Computed values

| formula | space group | case | observed | functional | remark | work function [eV] |
|---|---|---|---|---|---|---|
| Nb3Rh7 | C2/m | (100) surface, 20.6 Å film | - | GGA-PBEsol | - | 4.10 |
| CuSnSb(11-20) slab | P3m1 | d_slab = 8.1 Å | - | DFT-LDA | - | 4.51 |
| Ti2VC(11-20) slab | P63/mmc | d_slab = 7.3 Å | - | HSE | - | 3.30 |
| HfZrBi(110) slab | I4mm | d_slab = 10.6 Å | - | HLE17 | - | 4.31 |
| ScPdIn2(110) slab | C2/m | d_slab = 9.0 Å | - | HSE12 | - | 3.93 |
| TaMo5(10-10) slab | P-3m1 | d_slab = 15.5 Å | - | HSEsol+SOC | - | 4.10 |
| Ca3Pt2In3(10-10) slab | P-62m | d_slab = 6.4 Å | - | r²SCAN | - | 2.97 |
| Mg4ScSe5(100) slab | I4/mmm | d_slab = 3.8 Å | - | GGA-PBEsol | - | 3.33 |
| Sr3In4Ga2(010) slab | C2/m | d_slab = 4.9 Å | - | HSE | - | 3.25 |
| TaW5Mo4(110) slab | P4/mmm | d_slab = 8.9 Å | - | r2SCAN+rVV10+SOC | - | 4.87 |
| Si2C (disilicon carbide) | I-4m2 | (100) surface, d_slab = 9.7 Å | - | r²SCAN | doubtful: the k-mesh, or the interpolation on it, may be too coarse | 4.62 |
| Ti2TaZn | P4/mmm | (110) surface, 6.8 Å film | - | BEEF-vdW | doubtful: the cells may differ in a second way, such as a distortion that only some of them made, so their differences needn't come from the stated change | 4.53 |
| Nb2Co2GaSb | I-42d | (110) surface, 8.2 Å film | - | GGA-PBEsol | - | 4.25 |
| gray arsenic | - | 2D slab, number of layers: 3 | As (R-3m): work function 3.75 eV (flagged relatively uncertain, photoemission) | r2SCAN+D3(BJ) | - | 4.22 |
| ScHCl | R-3m | sheet, 2 layers | - | vdW-DF-C09 | - | 3.89 |
| CaAuZn2 | Cmcm | (010) surface, 9.9 Å film | - | r²SCAN | - | 2.81 |